Relaxed structures from a DFT study of interstitial O near the interface of amorphous Al2O3 on amorphous SiO2

They can include metastable forms and reference structures, such as a clean host or a free molecule. Learned potentials proposed many of the starting structures, and made any amorphous part.

A periodic cell (Al104O297Si70, charge -1, net moment 1 μB), relaxed in HSE06:
471
Lattice="11 11 0 -11 11 0 0 0 24.3453" pbc="T T T"
Al 2.408 19.395 0.034
Al 2.591 2.813 0.141
Al -5.521 11.939 0.127
Al 2.216 8.719 0.18
Al 5.339 11.966 0.177
Al 2.475 13.829 0.188
O 2.904 17.287 0.218
O 1.08 1.911 0.33
Si -3.851 7.358 0.258
Si 7.111 7.418 0.29
O -6.792 8.688 0.343
Si -2.065 5.112 0.436
O 3.142 6.015 0.408
O 4.05 8.891 0.368
O 0.979 12.967 0.403
O -6.814 13.082 0.498
Si -2.16 16.168 0.497
O -8.603 10.274 0.584
O 4.057 13.104 0.58
Al 6.026 15.755 0.589
Al -5.063 15.919 0.732
Al -10.107 11.191 0.756
Al -0.411 2.799 0.86
O 1.773 10.2 0.949
Al 0.371 11.312 0.935
Al -0.476 13.858 0.92
O -1.513 1.554 1.213
O -3.318 4.324 1.173
O -4.916 6.483 1.173
Al -1.116 7.735 1.207
O -2.884 8.254 1.242
O 8.153 8.367 1.183
O -3.397 15.379 1.216
Al -1.12 18.733 1.211
O 6.129 6.599 1.283
O -1.332 12.395 1.319
O -1.359 6.003 1.633
Al -7.138 10.005 1.586
O 1.945 7.898 1.723
O -5.79 11.129 1.729
O -1.459 17.045 1.719
O 1.883 18.973 1.672
O 2.669 3.471 1.808
O 5.257 11.149 1.777
O 2.604 14.648 1.808
Al 2.389 17.297 1.944
Al 2.566 6.318 2.018
Al 4.455 9.584 2.004
O -5.601 15.076 2.147
O 5.452 15.057 2.076
Al -6.763 13.829 2.193
Al 4.154 13.936 2.221
O 0.01 3.555 2.402
O -0.418 8.537 2.523
O -10.349 10.847 2.509
O -0.111 14.563 2.488
Al -2.45 12.235 2.638
Al 8.537 12.301 2.59
O -0.441 19.489 2.588
O 5.796 8.614 2.733
Al 7.519 9.147 2.712
Al 1.351 9.347 2.7
O 0.438 10.958 2.739
Al -3.534 9.041 2.828
O -3.436 10.788 2.821
O 7.564 10.861 2.83
Al -5.548 6.723 2.906
O -5.125 8.384 2.941
Al 1.291 20.164 2.859
Al -3.835 4.105 3.019
Al -0.589 5.137 3.005
O -3.908 13.234 2.994
O 1.19 16.549 2.993
O 1.371 5.487 3.051
O -7.925 9.836 3.145
Al -3.932 15.101 3.075
Al -0.744 16.134 3.104
Al 1.611 3.643 3.223
O 3.228 9.814 3.231
O 7.108 13.275 3.157
Al 1.515 14.716 3.24
O 3.702 17.423 3.179
Al -5.026 11.806 3.285
Al 5.93 11.889 3.311
O 3.768 6.564 3.363
Al 5.504 6.973 3.559
O -2.192 4.39 3.671
O -6.559 12.881 3.662
O 4.398 12.979 3.671
O -2.302 15.4 3.762
Al 0.337 0.84 3.932
O -4.639 5.556 3.931
O -2.586 19.295 3.94
O 1.642 1.988 4.007
O 9.634 12.35 3.977
O -2.523 8.33 4.054
Al 0.224 11.938 4.119
O -1.482 12.431 4.104
O 1.529 13.103 4.134
O -4.692 16.462 4.101
O -0.742 6.247 4.34
Al -0.692 7.996 4.269
Al -0.756 18.933 4.303
O 1.03 8.654 4.444
O 2.833 15.08 4.415
O 2.884 4.021 4.465
O -0.797 17.205 4.502
O 1.016 19.506 4.489
O -5.462 10.628 4.567
Al -7.154 10.215 4.666
O 5.544 10.812 4.687
Al 2.978 5.745 4.787
Al 3.875 10.208 4.827
Al 3.039 16.766 4.784
Al -7.811 13.287 5.025
Al 3.126 13.338 5.032
O 5.948 7.726 5.248
Al -1.796 5.114 5.342
Al -1.605 2.315 5.432
O -0.214 3.357 5.438
O -10.751 10.851 5.445
Al -1.913 16.099 5.485
Al 7.72 8.146 5.553
O -7.443 8.725 5.591
O 0.21 10.896 5.581
O -7.983 11.474 5.609
Al -1.844 13.371 5.552
O -0.483 14.537 5.595
O 3.58 8.719 5.748
O 2.99 11.506 5.651
Al -4.764 5.887 5.754
Al -3.037 8.118 5.75
Al 1.866 8.329 5.925
O -4.22 12.54 5.881
O 4.401 16.762 5.854
O -2.692 3.559 6.03
O 4.31 5.832 5.951
O -2.971 6.302 5.971
O 1.855 6.573 6.045
O 7.971 9.924 5.974
Al -4.458 10.866 6.041
Al -4.8 16.889 6.005
O -3.044 17.432 5.989
Al 1.871 19.296 5.974
O -2.983 9.924 6.087
O 1.952 17.548 6.127
O -1.074 19.394 6.121
O -4.836 7.68 6.161
O -1.13 8.269 6.2
Al 6.505 10.897 6.213
O -2.852 14.665 6.192
Al 9.677 10.327 6.406
Al -1.308 10.38 6.498
Al -9.411 11.143 6.574
Al 1.596 11.119 6.646
O 9.477 12.132 6.725
O 6.538 12.511 6.715
O -7.528 13.902 6.741
O 3.436 13.996 6.711
O -0.719 5.435 6.797
Al -6.246 8.465 6.845
O -1.557 12.193 6.819
Al 4.862 8.071 6.903
Al -4.196 13.871 6.968
O -5.115 15.36 7.046
O 6.046 15.499 6.962
Al -0.075 3.857 7.082
O 5.684 9.68 7.132
Al 7.054 14.073 7.139
O -1.046 16.509 7.13
O -5.424 9.985 7.158
Al 4.151 4.606 7.313
O -9.31 9.512 7.327
Al -0.271 14.975 7.263
Al 4.299 15.548 7.271
O 1.658 9.474 7.367
Al -1.103 18.193 7.487
Al -1.232 6.911 7.62
O 1.185 1.421 7.698
O 1.497 4.213 7.689
Al 1.667 5.958 7.735
O 6.062 6.904 7.665
O 1.239 12.439 7.733
O 1.385 15.241 7.7
Al 1.791 16.934 7.87
O 9.939 10.3 8.176
O -0.899 10.432 8.249
Al -0.579 1.198 8.326
Al 2.462 2.8 8.285
O 3.318 5.999 8.322
Al -0.509 12.247 8.348
Al 2.407 13.841 8.253
O 3.493 16.841 8.333
O -0.968 3.026 8.381
O 0.5 18.133 8.37
O 0.384 6.964 8.479
O -6.998 8.725 8.469
O -0.988 13.989 8.541
O -2.268 8.144 8.561
O 3.979 8.768 8.554
O -4.443 13.354 8.622
O -2.417 18.744 8.561
O -2.356 5.699 8.745
Al -5.334 9.669 8.928
Al 5.537 9.722 8.882
O 7.285 14.287 8.936
Al 2.383 9.348 9.022
Al -8.554 9.388 8.976
O 4.182 14.607 8.987
O -6.911 14.799 9.008
O -3.76 10.555 9.133
Al -3.858 17.473 9.098
Al 8.752 9.439 9.206
Al -2.202 9.771 9.23
O -3.318 15.659 9.242
Al -2.101 4.031 9.317
O 7.208 10.288 9.286
Al -3.283 7.018 9.429
O -6.1 11.195 9.481
Al -5.068 14.853 9.495
O -4.779 7.986 9.637
O 4.98 11.224 9.651
Al -2.126 14.456 9.816
Al 5.765 14.646 9.822
O -8.63 10.858 9.921
Al -4.49 12.069 9.95
O 1.806 13.772 9.942
O 1.862 2.696 9.953
O 5.791 8.278 9.98
O 2.388 10.851 9.954
O -0.23 0.918 10.134
Al 3.603 5.37 10.063
O 5.547 5.549 10.134
Al 3.638 16.315 10.134
O 1.642 16.52 10.075
O 1.65 5.416 10.248
Al 0.621 6.853 10.243
O -0.138 11.985 10.204
Al 0.629 17.982 10.162
O 1.823 8.199 10.319
O 1.878 19.26 10.304
O -2.595 12.707 10.395
O 5.55 16.289 10.382
Al 6.601 11.613 10.474
O 9.379 9.773 10.783
Al -9.487 12.192 10.787
Al 1.566 12.27 10.829
O -1.361 4.111 10.883
O -1.851 10.14 10.883
O 8.227 12.162 10.85
O -5.058 13.733 10.95
O -3.435 17.932 10.895
Al -6.955 10.918 10.984
O -0.904 15.116 10.979
O -0.813 18.289 10.99
O -3.277 6.698 11.149
Al 3.959 10.814 11.065
Si 9.561 11.315 11.133
Si -1.492 11.668 11.094
O 5.88 13.411 11.093
O 3.953 17.868 11.1
O 3.88 6.835 11.213
Al -5.193 6.985 11.196
O -0.756 7.284 11.153
Al 1.248 15.037 11.202
Al 1.535 3.916 11.32
Al 5.708 7.016 11.323
O 3.342 4.171 11.644
O -5.141 11.202 11.616
O 3.143 15.197 11.643
Si 2.95 19.047 11.585
Si 2.825 7.986 11.655
O -7.211 9.364 11.715
O 3.571 9.339 11.902
O 5.715 10.903 11.9
Si -2.135 18.226 11.896
O -7.94 11.998 11.99
O 3.037 12.011 12.015
O -3.143 14.941 12.05
Si -1.988 7.022 12.141
O 0.889 2.288 12.179
O 0.856 13.366 12.247
O -3.499 3.989 12.347
Si -1.905 4.233 12.395
Si -4.485 14.147 12.425
Si -1.631 15.455 12.43
O 0.812 16.136 12.548
O 10.102 11.541 12.643
O -1.27 12.001 12.643
Si 6.334 13.955 12.6
O 0.929 4.848 12.694
O 1.87 7.368 12.783
O -5.021 7.793 12.75
O 2.039 18.503 12.793
O 5.906 7.652 12.929
O -1.875 16.957 12.877
O -1.73 5.7 13.026
O -2.584 19.354 12.971
O -2.433 8.193 13.144
Si 3.824 4.123 13.204
Si -4.84 11.369 13.197
Si 3.567 15.035 13.219
O -5.545 15.128 13.18
Si -0.287 1.914 13.264
O -4.134 12.839 13.316
O 5.167 14.846 13.272
O -1.33 3.111 13.375
Si -0.339 13.124 13.353
Si 5.971 11.232 13.47
O 6.742 12.668 13.496
Si 1.614 17.099 13.534
Si 1.651 5.947 13.584
Si -7.674 12.157 13.602
O -1.119 14.503 13.607
Si -3.94 8.49 13.709
Si 3.133 12.127 13.652
Si 7.011 8.409 13.809
O -4.04 10.124 13.798
O -7.669 13.743 13.918
O 3.142 5.364 13.998
O -6.259 11.49 13.963
O 2.988 13.705 13.968
O 2.99 16.331 14.005
O 6.736 10 14.123
O 4.534 11.51 14.148
O 2.007 11.212 14.346
O -8.754 11.304 14.432
O 0.107 1.621 14.793
O 0.726 6.358 14.818
O -0.037 12.613 14.841
O 0.665 17.511 14.751
O -4.047 7.925 15.224
O 7.11 7.753 15.283
Si -9.88 11.624 15.544
Si 0.996 11.608 15.55
O 0.409 21.3 16.092
Si 0.029 6.508 16.239
O 0.289 10.344 16.207
Si -0.003 17.556 16.2
O -1.179 16.463 16.422
O -1.149 5.422 16.483
O -0.614 7.98 16.459
O -0.653 19.011 16.475
O 1.834 12.378 16.667
Si -4.137 7.903 16.827
O -9.196 12.352 16.783
Si 6.904 7.859 16.877
Si -0.242 20.368 17.239
O 1.184 6.289 17.33
O -5.569 7.289 17.265
O 5.439 7.311 17.302
Si -0.292 9.315 17.305
O 7.154 9.433 17.316
O -3.915 9.458 17.338
O 1.166 17.279 17.265
O -3.154 6.783 17.465
O -2.8 12.191 17.585
O 8.153 12.242 17.561
O -3.172 17.735 17.578
O 1.713 3.738 17.686
O 1.746 14.746 17.662
Si -2.131 16.524 17.74
Si -2.147 5.562 17.759
O -7.765 8.308 17.937
O -2.776 15.02 17.897
O -2.826 4.07 17.956
O 3.21 8.246 17.956
O 9.524 10.095 17.959
Si 8.019 10.639 18.037
Si 1.907 13.2 18.032
Si 1.86 2.208 18.122
O -1.549 9.961 18.065
Si -3.016 10.612 18.092
Si 1.878 16.237 18.248
Si 1.889 5.22 18.285
O 3.458 5.639 18.305
Si -6.756 7.093 18.307
Si 4.252 7.067 18.344
O 3.438 16.678 18.266
O 0.747 20.002 18.449
O 0.722 8.95 18.492
Si -2.961 13.537 18.547
Si 8.011 13.563 18.565
O 3.343 12.928 18.726
O -7.707 12.98 18.836
O -1.263 6.1 19.019
Si 2.222 8.927 19.027
Si -8.763 8.971 19.011
O -1.231 17.033 18.99
O 0.795 12.648 19.091
O -4.463 13.325 19.15
O 0.752 1.666 19.197
O 2.675 10.44 19.222
O 6.535 13.31 19.213
O -8.322 10.475 19.285
O 7.365 10.807 19.52
O -3.699 10.836 19.558
O 1.104 5.197 19.707
O 1.126 16.231 19.691
O -1.937 2.454 19.814
Si 3.376 11.74 19.83
O -1.924 13.457 19.809
O -6.264 7.21 19.863
O 4.725 7.204 19.903
Si -7.661 11.782 19.924
O 4.883 11.382 20.141
Si -4.658 12.03 20.124
Si 6.374 11.957 20.115
O -6.146 11.454 20.228
Si -0.323 5.725 20.294
Si -0.316 16.716 20.287
O 2.363 19.067 20.349
O 2.357 8.059 20.388
Si 0.853 12.393 20.709
Si 0.797 1.382 20.811
O -1.297 4.7 21.07
Si -7.318 7.464 21.078
Si 3.683 7.474 21.132
O 2.433 12.2 21.085
O -1.268 15.69 21.094
Si -1.422 3.128 21.209
O -0.046 11.171 21.213
O -8.618 12.21 21.181
Si -1.336 14.106 21.187
O -0.036 0.112 21.337
O 0.074 6.763 21.428
O 0.211 13.681 21.418
O 0.005 17.824 21.381
O 0.082 2.621 21.544
O 6.65 12.317 21.63
O -4.381 12.526 21.612
O 3.386 17.144 21.948
O 4.31 8.648 22.045
O -0.943 8.954 21.978
O 3.436 6.184 22.051
O -6.673 8.58 22.05
O -1.064 19.949 22.153
O -2.425 2.794 22.424
Si -0.935 10.497 22.407
O -2.454 11.05 22.435
O -2.219 13.651 22.45
Si 0.082 7.865 22.595
Si 10.1 10.489 22.576
Si 0.037 18.846 22.618
Si -3.236 12.425 22.731
O 8.665 11.195 22.769
Si 7.705 12.488 22.822
O 1.547 19.343 22.91
O 1.578 8.342 22.986
O 2.661 3.945 23.227
Si -5.909 9.105 23.339
O -5.802 10.674 23.349
O 5.116 10.761 23.336
O 2.526 14.999 23.298
Si 3.452 16.302 23.331
Si 3.583 5.255 23.381
Si 4.993 9.195 23.362
O -4.515 8.294 23.51
O 6.381 8.393 23.612
O -5.855 15.844 23.579
O 4.989 15.857 23.605
O -2.968 6.174 23.899
O -0.36 10.626 23.875
O -2.958 17.275 23.923
O -0.536 7.402 24.006
O -0.177 21.472 24.003
O -0.443 18.31 24.062
O -0.974 4.129 24.224
O -3.948 12.561 24.165
O 6.855 12.726 24.171
O -1.076 15.162 24.301

A periodic cell (Al104O297Si70, charge -2), relaxed in HSE06:
471
Lattice="11 11 0 -11 11 0 0 0 24.3453" pbc="T T T"
Al 2.391 19.412 0.037
Al 2.567 2.807 0.138
Al -5.535 11.942 0.128
Al 2.213 8.72 0.18
Al 5.331 11.958 0.19
Al 2.467 13.824 0.194
O 2.894 17.281 0.225
O 1.055 1.906 0.325
Si -3.869 7.355 0.262
Si 7.112 7.423 0.264
O -6.808 8.695 0.344
Si -2.088 5.105 0.436
O 3.13 6.002 0.406
O 4.048 8.885 0.366
O 0.968 12.965 0.399
O -6.835 13.078 0.492
Si -2.169 16.169 0.488
O -8.615 10.282 0.583
O 4.05 13.099 0.584
Al 6.005 15.753 0.597
Al -5.083 15.92 0.713
Al -10.127 11.189 0.762
Al -0.438 2.789 0.86
O 1.769 10.201 0.943
Al 0.364 11.309 0.932
Al -0.488 13.855 0.918
O -1.535 1.538 1.211
O -3.34 4.318 1.171
O -4.933 6.482 1.177
O 6.104 6.604 1.215
Al -1.132 7.729 1.208
O -2.9 8.252 1.242
O 8.143 8.36 1.184
O -3.414 15.388 1.2
Al -1.131 18.729 1.222
O -1.346 12.392 1.313
O -1.379 5.998 1.626
Al -7.152 10.012 1.592
O 1.936 7.897 1.717
O -5.802 11.133 1.728
O -1.468 17.038 1.715
O 1.871 18.979 1.671
O 2.646 3.466 1.801
O 5.246 11.142 1.788
O 2.594 14.635 1.812
Al 2.375 17.303 1.949
Al 2.544 6.31 2.014
Al 4.446 9.575 2.009
O 5.434 15.05 2.082
O -5.617 15.076 2.129
Al -6.782 13.833 2.189
Al 4.142 13.923 2.232
O -0.02 3.54 2.399
O -0.43 8.53 2.521
O -10.366 10.843 2.51
O -0.123 14.56 2.485
Al -2.463 12.238 2.635
Al 8.521 12.289 2.596
O -0.456 19.487 2.598
O 5.782 8.594 2.721
Al 7.504 9.133 2.718
Al 1.341 9.341 2.705
O 0.427 10.953 2.734
Al -3.547 9.044 2.832
O -3.449 10.79 2.818
O 7.549 10.849 2.834
Al -5.564 6.725 2.914
O -5.139 8.386 2.94
Al 1.275 20.162 2.865
Al -3.853 4.097 3.025
Al -0.608 5.131 3
O 1.332 5.478 3.019
O -3.921 13.239 2.98
O 1.178 16.544 2.987
O -7.937 9.84 3.147
Al -3.949 15.11 3.068
Al -0.76 16.128 3.105
Al 1.584 3.636 3.214
O 3.219 9.807 3.234
O 7.093 13.266 3.158
Al 1.502 14.713 3.244
O 3.687 17.427 3.183
Al -5.039 11.816 3.288
Al 5.921 11.873 3.337
O 3.734 6.557 3.363
Al 5.465 6.976 3.592
O -2.21 4.391 3.664
O -6.572 12.89 3.659
O 4.389 12.969 3.681
O -2.318 15.396 3.759
Al 0.324 0.834 3.938
O -4.658 5.552 3.93
O 1.629 1.98 3.994
O 9.621 12.344 3.978
O -2.598 19.303 3.955
O -2.537 8.329 4.053
Al 0.213 11.938 4.113
O -1.491 12.433 4.097
O 1.522 13.097 4.125
O -4.708 16.464 4.081
O -0.759 6.24 4.336
Al -0.706 7.988 4.273
Al -0.772 18.936 4.322
O 1.014 8.647 4.442
O 2.822 15.078 4.416
O 2.846 4.021 4.454
O -0.81 17.206 4.493
O 1.012 19.5 4.487
O -5.475 10.638 4.569
Al -7.167 10.218 4.671
O 5.538 10.795 4.714
Al 2.955 5.74 4.799
Al 3.867 10.196 4.838
Al 3.025 16.765 4.791
Al -7.831 13.292 5.024
Al 3.114 13.33 5.037
O 5.914 7.727 5.223
Al -1.813 5.106 5.341
Al -1.616 2.301 5.442
O -0.226 3.346 5.437
O -10.754 10.85 5.448
Al -1.85 13.379 5.545
Al -1.93 16.117 5.486
Al 7.661 8.155 5.555
O -7.456 8.726 5.593
O 0.195 10.897 5.572
O -7.996 11.477 5.607
O 2.974 11.501 5.648
O -0.476 14.532 5.583
O 3.555 8.71 5.748
Al -4.778 5.885 5.756
Al -3.044 8.114 5.755
O 4.291 5.807 5.931
Al 1.842 8.327 5.933
O -4.192 12.546 5.867
O 4.389 16.76 5.856
O -2.708 3.55 6.019
O -2.991 6.296 5.96
O 7.97 9.917 5.985
Al -4.461 10.876 6.041
Al -4.819 16.895 6.014
O -3.058 17.447 5.972
Al 1.852 19.298 5.981
O 1.834 6.569 6.053
O -2.99 9.925 6.085
O 1.94 17.548 6.13
O -1.04 19.396 6.138
O -4.848 7.681 6.165
O -1.142 8.255 6.196
O -2.837 14.673 6.204
Al 6.494 10.874 6.273
Al 9.675 10.311 6.423
Al -1.32 10.396 6.497
Al -9.419 11.145 6.582
Al 1.58 11.116 6.644
O 9.467 12.12 6.731
O 6.515 12.513 6.699
O -7.543 13.903 6.731
O 3.421 13.994 6.712
O -0.74 5.424 6.794
Al -6.256 8.472 6.846
O -1.559 12.205 6.817
Al 4.798 8.072 6.961
Al -4.185 13.873 6.974
O -5.121 15.341 7.001
O 6.034 15.495 6.96
Al -0.076 3.854 7.08
Al 7.041 14.066 7.134
O -1.043 16.522 7.111
O 5.708 9.622 7.163
O -5.434 9.993 7.154
Al 4.16 4.599 7.31
O -9.313 9.512 7.332
Al -0.285 14.979 7.255
Al 4.286 15.544 7.274
O 1.617 9.477 7.362
Al -1.118 18.198 7.507
Al -1.231 6.905 7.623
O 6.026 6.88 7.615
O 1.181 1.423 7.704
O 1.49 4.215 7.694
O 1.23 12.438 7.73
O 1.372 15.241 7.704
Al 1.677 5.957 7.754
Al 1.777 16.932 7.872
O 9.964 10.299 8.188
O -0.916 10.44 8.244
Al -0.583 1.189 8.332
Al 2.476 2.814 8.294
O 3.332 6 8.309
Al 2.39 13.837 8.253
O 3.479 16.84 8.335
O -0.975 3.021 8.372
Al -0.516 12.256 8.353
O 0.492 18.123 8.389
O 0.379 6.956 8.483
O -7.005 8.729 8.47
O 3.94 8.763 8.522
O -0.979 13.998 8.549
O -2.275 8.144 8.553
O -4.476 13.338 8.611
O -2.413 18.769 8.579
O -2.365 5.699 8.741
Al 5.596 9.57 8.949
Al -5.343 9.675 8.928
O 7.283 14.288 8.928
Al -8.563 9.387 8.982
Al 2.39 9.355 9.007
O 4.177 14.607 8.982
O -6.913 14.793 8.999
O -3.771 10.558 9.13
Al 8.733 9.463 9.214
Al -2.215 9.773 9.222
O 7.247 10.396 9.19
O -3.328 15.629 9.246
Al -3.956 17.665 9.165
Al -2.102 4.03 9.308
Al -3.29 7.019 9.421
O -6.113 11.192 9.486
Al -5.029 14.875 9.502
O -4.785 7.989 9.632
O 4.993 11.12 9.655
Al -2.119 14.478 9.826
Al 5.763 14.646 9.812
O 6.095 8.147 9.892
O -8.642 10.854 9.93
Al -4.5 12.081 9.948
O 1.805 13.764 9.947
O 1.86 2.699 9.956
O 2.384 10.853 9.956
O -0.24 0.927 10.145
Al 3.647 5.393 10.06
O 5.535 5.537 10.134
Al 3.632 16.309 10.135
O 1.641 16.511 10.096
O 1.669 5.43 10.242
Al 0.631 6.862 10.248
O -0.139 11.979 10.201
Al 0.626 17.975 10.179
O 1.823 8.211 10.321
O 1.88 19.253 10.309
Al 6.611 11.594 10.434
O -2.594 12.709 10.39
O 5.551 16.292 10.368
O 9.356 9.786 10.796
Al -9.497 12.197 10.788
Al 1.573 12.255 10.83
O -1.337 4.124 10.865
O -1.86 10.135 10.874
O 8.218 12.18 10.884
Al -6.965 10.914 10.988
O -5.037 13.734 10.959
O -0.892 15.092 11.021
O -3.358 17.714 11.026
O -3.277 6.708 11.142
Al 3.973 10.802 11.061
Si 9.549 11.323 11.146
Si -1.497 11.663 11.083
O 5.865 13.402 11.07
O 3.954 17.864 11.098
O -0.775 18.277 11.063
O 3.911 6.862 11.205
Al -5.195 6.981 11.189
O -0.752 7.286 11.157
Al 1.252 15.021 11.213
Al 1.548 3.93 11.309
Al 5.768 7.097 11.289
Si 2.843 7.989 11.645
O -5.153 11.196 11.62
O 3.164 15.183 11.639
Si 2.95 19.04 11.588
O 3.346 4.174 11.652
O -7.217 9.36 11.725
O 3.576 9.345 11.913
O 5.748 10.902 11.896
O -7.946 11.997 11.992
O 3.067 12.011 12.012
Si -2.1 18.141 11.967
Si -1.989 7.025 12.136
O -3.128 14.932 12.123
O 0.892 2.298 12.183
O -3.49 3.985 12.283
O 0.872 13.32 12.257
Si -1.898 4.235 12.37
Si -4.48 14.142 12.442
Si -1.611 15.42 12.485
O -1.274 11.973 12.638
Si 6.351 13.946 12.565
O 0.859 16.085 12.59
O 0.927 4.859 12.682
O 10.11 11.546 12.653
O 1.885 7.368 12.777
O -5.025 7.779 12.75
O 2.051 18.485 12.799
O 5.905 7.73 12.913
O -1.741 5.699 13.018
O -1.762 16.915 12.989
O -2.543 19.304 13.016
O -2.438 8.19 13.148
Si 3.823 4.118 13.209
Si -4.853 11.361 13.201
Si 3.596 15.028 13.212
O -5.549 15.105 13.206
Si -0.287 1.925 13.261
O -4.142 12.823 13.33
O 5.197 14.841 13.257
O -1.336 3.119 13.363
Si -0.325 13.072 13.356
Si 6.018 11.238 13.456
O 6.777 12.682 13.481
Si 1.651 17.078 13.547
Si 1.657 5.951 13.573
Si 3.177 12.121 13.646
Si -7.684 12.156 13.602
O -1.088 14.449 13.643
Si -3.948 8.481 13.707
Si 7.033 8.425 13.803
O -4.058 10.112 13.805
O -7.682 13.739 13.926
O 3.136 5.356 14.008
O -6.273 11.482 13.97
O 3.018 13.699 13.968
O 3.042 16.329 14.008
O 6.807 10.027 14.123
O 4.582 11.516 14.144
O 2.067 11.196 14.357
O -8.768 11.301 14.428
O 0.107 1.647 14.797
O 0.724 6.36 14.809
O -0.029 12.53 14.836
O 0.721 17.492 14.78
O -4.055 7.912 15.225
O 7.082 7.76 15.283
Si -9.893 11.63 15.537
Si 1.041 11.574 15.548
O 0.381 21.312 16.081
Si 0.03 6.497 16.23
O 0.367 10.299 16.223
Si 0.016 17.55 16.206
O -1.161 16.458 16.432
O -1.148 5.41 16.48
O -0.618 7.965 16.465
O -0.641 19.006 16.466
O 1.847 12.385 16.662
Si -4.135 7.895 16.826
O -9.197 12.336 16.785
Si 6.895 7.852 16.872
Si -0.249 20.368 17.227
O 1.184 6.272 17.322
O -5.565 7.284 17.281
O 5.438 7.29 17.315
Si -0.277 9.297 17.307
O -3.904 9.449 17.337
O 7.135 9.426 17.326
O 1.163 17.288 17.301
O -3.154 6.771 17.461
O -2.798 12.193 17.575
O 8.148 12.231 17.562
O -3.164 17.737 17.569
O 1.702 3.724 17.69
O 1.743 14.747 17.673
Si -2.125 16.526 17.739
Si -2.146 5.55 17.754
O -7.766 8.301 17.937
O -2.773 15.022 17.895
O -2.828 4.06 17.954
O 3.201 8.223 17.96
O -1.534 9.974 18.04
O 9.511 10.076 17.957
Si 8.008 10.628 18.037
Si 1.906 13.197 18.03
Si 1.856 2.193 18.122
Si -3.007 10.612 18.079
Si 1.884 5.207 18.283
O 3.453 5.62 18.311
Si -6.757 7.089 18.317
Si 1.876 16.234 18.268
O 3.437 16.673 18.286
Si 4.247 7.048 18.35
O 0.748 20.018 18.437
O 0.709 8.919 18.516
Si -2.959 13.537 18.538
Si 8.006 13.552 18.563
O 3.339 12.925 18.734
O -7.71 12.973 18.837
O -1.268 6.088 19.018
Si 2.218 8.912 19.029
Si -8.767 8.967 19.006
O -1.237 17.03 19.001
O 0.791 12.635 19.081
O -4.462 13.323 19.138
O 0.751 1.65 19.199
O 2.674 10.429 19.198
O 6.53 13.301 19.212
O -8.313 10.465 19.292
O -3.691 10.836 19.546
O 7.362 10.801 19.523
O 1.099 5.191 19.707
O 1.119 16.217 19.71
O -1.94 2.444 19.811
Si 3.368 11.725 19.823
O -1.926 13.452 19.804
O -6.271 7.214 19.874
O 4.717 7.188 19.909
Si -7.658 11.776 19.926
O 4.876 11.369 20.135
Si 6.366 11.948 20.114
Si -4.652 12.029 20.114
O -6.14 11.453 20.224
Si -0.328 5.716 20.295
Si -0.324 16.706 20.298
O 2.349 19.057 20.343
O 2.355 8.059 20.397
Si 0.844 12.384 20.699
Si 0.797 1.371 20.813
O -1.301 4.689 21.07
Si -7.334 7.464 21.084
Si 3.678 7.467 21.139
O 2.42 12.17 21.079
O -1.281 15.679 21.099
Si -1.427 3.116 21.208
O -0.077 11.178 21.203
O -8.617 12.203 21.183
Si -1.334 14.094 21.184
O -0.036 0.101 21.339
O 0.066 6.754 21.431
O 0.218 13.683 21.402
O -0.003 17.808 21.398
O 0.078 2.61 21.542
O 6.638 12.31 21.629
O -4.372 12.528 21.6
O 4.309 8.64 22.048
O -0.942 8.95 21.968
O 3.373 17.143 21.954
O 3.42 6.176 22.051
O -6.692 8.586 22.052
O -1.069 19.94 22.15
O -2.432 2.78 22.419
Si -0.948 10.491 22.404
O -2.476 11.023 22.442
O -2.201 13.618 22.45
Si 0.075 7.86 22.596
Si 10.093 10.479 22.575
Si 0.034 18.842 22.625
Si -3.241 12.411 22.73
O 8.657 11.185 22.758
Si 7.695 12.476 22.82
O 1.545 19.345 22.904
O 1.571 8.334 22.988
O 2.631 3.938 23.221
Si -5.923 9.108 23.341
O -5.809 10.676 23.346
O 5.095 10.765 23.337
O 2.518 14.993 23.301
Si 3.439 16.3 23.338
Si 3.563 5.241 23.378
Si 4.991 9.197 23.362
O -4.533 8.289 23.511
O 6.396 8.419 23.592
O -5.879 15.812 23.562
O 4.978 15.856 23.605
O -2.988 6.172 23.899
O -0.364 10.628 23.866
O -2.941 17.286 23.902
O -0.553 7.405 24.003
O -0.187 21.464 24.001
O -0.435 18.322 24.077
O -1 4.119 24.221
O -3.962 12.561 24.157
O 6.848 12.712 24.169
O -1.088 15.157 24.295
